DFT results

monoclinic AgAuPbO2 (space group C2/c)
functional: r2SCAN meta-GGA
bulk modulus: 52 GPa

tetragonal CdHfN2 (space group I41/amd), in the MgHfN2 lattice
functional: AM05
theoretical band gap: 0.50 eV

tetragonal Fe3SnCd2 (space group P4/mmm), in the Fe3GaCd2 lattice
functional: r2SCAN meta-GGA
density of states within about 0.2 eV of the Fermi level: 0.526 states/eV per atom
spin polarisation near the Fermi level: -44.59 %
largest spin moment on one atom: 2.943 μB
orbital moment of the most magnetic element: 0.048 μB

tetragonal EuZnSbF (space group P4/nmm)
functional: SevenNet-0 (machine-learned potential)
remark: without LO-TO splitting
highest zone-center phonon frequency: 220 cm-1